According to r2SCAN+rVV10, the band of the rock of CH3 bonded to Si (mixed with the antisymmetric Si-C stretch of CH3 bonded to Si; the 2nd highest in wavenumber of 3 such; 2 modes per cell) at the reacting site after the step Si-H* + SiMe3(NMe2) → Si-SiMe3* + HNMe2 on H-passivated Si(111) surface with one H bonded to each top-layer Si (1.2 nm² surface cell) (remark: the product may have lower forms) has a contrib. of named motion to band of 56 %.

At the DFT (r2SCAN) level, an O atom (bonded to 2 In and 1 Ga; to 2 In, 1 Ga and 1 Zn without the defect; 3.99 Å from the defect) at interstitial H (charge -1; as a hydroxyl; nearest metals Ga at 2.4 Å, In at 2.5 Å, Zn at 2.7 Å, In at 2.9 Å and In at 3.0 Å) in amorphous InGaZnO4 of low density (4.75 g/cm³) (remark: not checked against measurements; a learned potential made the glass; metals trap two of the electrons, and in HSE06 such forms are almost never as stable as charge +1; without the cell's charged background, about 0.2 eV higher per unit of positive charge; with the core hole its sign may differ) shows an O 1s binding energy shift in the initial-state approximation, relative to the O mean in the pristine film of -0.60 eV and an initial-state contribution to the O 1s binding energy shift, referenced to the same atom with no defect present of -0.56 eV.

According to HSE06 on r2SCAN+rVV10 geometries, wurtzite GaN with 16.7% Gd on the cation sublattice ((0001)-oriented film at 0% epitaxial strain, biaxial, one Ga<sub>40</sub>Gd<sub>8</sub>N<sub>48</sub> special quasirandom structure, uniform switching through the hexagonal layered (h-BN-type) phase) (remark: 4f levels left out) has a calculated E<sub>g</sub> (at the transition state) of 2.81 eV.

According to harmonic transition-state theory on rev-vdW-DF2, breakdown of CHNC already adsorbed on ruthenium (10-11) into CH* and CN* (remark: this method missed its lab check on barriers) has a decadic logarithm of the forward rate coefficient in s⁻¹ at 200 °C of 9.9, a decadic logarithm of the forward rate coefficient in s⁻¹ at 300 °C of 10.5, a decadic logarithm of the forward rate coefficient in s⁻¹ at 400 °C of 10.9 and a log10 of the backward rate constant in site⁻¹ s⁻¹ at 300 °C and unit coverages of -3.3.

At the BEEF-vdW + harmonic transition-state theory on rescaled rev-vdW-DF2 geometries and vibrations level, the outward H diffusion step at the CoSi(100) surface terminated by Co and Si (the most weakly bound atom of an adsorbed layer of 10.3 H atoms/nm² (8 per cell), with the others left on the surface, from its most stable site up to 2.15 Å deep to that on the surface, no tunneling) (remark: not checked against measurements; metastable, as a structure with two adatoms bonded lies lower; rough, as the saddle is mainly a motion of other atoms; almost no barrier, so only a formal rate) shows a log₁₀ rate constant (s⁻¹) at 200 °C of 13.0, a log₁₀ rate constant (s⁻¹) at 300 °C of 13.1 and a log₁₀ rate constant (s⁻¹) at 400 °C of 13.1.

At the r2SCAN+rVV10 level, aniline adsorbed on hydroxylated h-La<sub>2</sub>O<sub>3</sub>(0001) with 10.0 OH nm⁻² (surface cell area 1.20 nm²) (remark: includes a rearrangement of the surface; the slab has a lower form; the surface has many forms, and lower ones may exist) shows a shift in the slab cell's dipole moment caused by adsorption (positive end towards vacuum counted as positive) of 0.01 e Å, a zero-point correction to the adsorption energy, ΔE<sub>ZPE</sub> of 0.04 eV and a harmonic ΔS of adsorption at 250 °C and 1 bar of -185 J/(mol K).

According to r2SCAN+rVV10, initially bare wurtzite ZnO(10-10), after adsorbing 6.0 HCl per nm² (1.34 nm² cell) has a number of broken back bonds per cell of 0.0.

At the r2SCAN+rVV10 level, a C atom (in CH3O2S; bonded to 3 H and S) of reacted MeSO3H (split into CH3O2S (on Co) and OH (on Co)) on bare Co(0001) slab (at a coverage of 1.19/nm²) (remark: other products may be lower) shows a d(C–H) of 1.09 Å, a d(C–S) of 1.79 Å and a perpendicular height above the outermost heavy atom of the adsorbate-free substrate of 3.5 Å.

At the r2SCAN + T-matrix and Boltzmann transport level, H on P's site in zinc-blende InP [F-43m] (charge +2, H relaxed off the site, no free-carrier scattering, 1e20 defects/cm³) (remark: this method missed its lab check on dopants that give free carriers; the defect's scattering is probably a little low) shows a LTC at 300 K with the defect modelled solely by changes in interatomic force constants of 14.7 W/(m·K).

According to hybrid DFT (HSE06), interstitial F in a stack of monoclinic HfO2(010) between TiN(001) electrodes (2.3 Å inside the electrode from interface 1, 9.4×10¹³ per cm²) (remark: one site in one model; the defect moves or rebonds away from this site; not checked against measurements) has a formation energy with E<sub>F</sub> at the electrode Fermi level, relative to F<sub>2</sub> molecules of 1.12 eV.

According to rev-vdW-DF2, the band of the rock of CH3 bonded to N (the 3rd highest in wavenumber of 4 such; one mode per cell) at the reacting site before the step O-H* + O-SiMe2(NMe2)* → (O)2SiMe2* + HNMe2 (earlier: SiMe2(NMe2)2 binds at O-H and loses NMe2 as HNMe2) on amorphous SiO2 with 4.1 OH per nm² (1.5 nm² cell) (remark: such values missed their lab check in r2SCAN+rVV10; one small patch, and a learned potential made the glass) has a vibrational frequency in the harmonic approximation of 1081 cm^-1.

According to PBEsol + harmonic transition-state theory on rescaled r2SCAN geometries and vibrations, diffusion of interstitial H in copper dialuminide (CuAl<sub>2</sub>) [I4/mcm] (over-barrier hopping only, D<sub>min</sub> direction, lying in the (001) plane) (remark: not checked against measurements; in at least one functional the barrier is too small to resolve; rough, as the barrier is comparable to kT) has a log10 diffusivity (m²/s, T = 100 °C) of -11.6, a log10 diffusivity (m²/s, T = 400 °C) of -9.3, a log10 diffusivity (m²/s, T = 800 °C) of -8.3, an Arrhenius activation energy E<sub>a</sub> of diffusion at 400 °C of 0.37 eV and a log₁₀ of the diffusivity prefactor in m²/s at 400 °C of -6.5.

According to optB88-vdW//rev-vdW-DF2, the elementary step IrH* + H* → H<sub>2</sub>* + Ir* on IrSi(011) with Si termination (axis order b < a < c) (remark: the same calculation in rev-vdW-DF2 missed its lab check; a stray imaginary mode, so a lower structure may lie near; a lower minimum lies just before the saddle; no saddle was found on the path) has a proposed-path barrier height with the reactants adsorbed far apart as the zero of energy of 0.77 eV.

At the r2SCAN on r2SCAN+rVV10 geometries level, a free-standing brookite TiO<sub>2</sub>(010) slab with 6 cation layers (indices in the a, b, c = 9.2, 5.4, 5.1 Å setting, adsorbate-free) (remark: not checked against measurements) shows an E<sub>surf</sub> (mean of both faces) of 1.06 J/m2 and an abs(E<sub>vac</sub>(top face) − E<sub>vac</sub>(bottom face)) of 0.00 eV.

At the r2SCAN+rVV10 level, the W/o-Hf<sub>0.5</sub>Zr<sub>0.5</sub>O<sub>2</sub>/W stack in short circuit ((001)-oriented Pca2_1 film, (110)-oriented metal) (8 cation planes thick, ordered alloy, bcc W strained to fit the film, abrupt single-domain model, polarization counted from cubic fluorite, with 1/6 O removed for each outermost cation at its top interface, polarized toward the top interface) (remark: not checked against measurements; includes any change in the interface's reconstruction) shows a ΔE vs. stoichiometric interface (ref. O<sub>2</sub>, 0 K, no correction) of 4.84 eV per O removed.

At the RPBE on rescaled r2SCAN geometries level, an unsupported 1.05-nm-thick nanosheet with (110) faces, made of ruthenium aluminide (RuAl) [Pm-3m] (5 ML thick) (remark: functionals differ widely on its moments) shows a g(E<sub>F</sub>), electronic density of states per atom at the Fermi level of 1.04 states/(eV atom).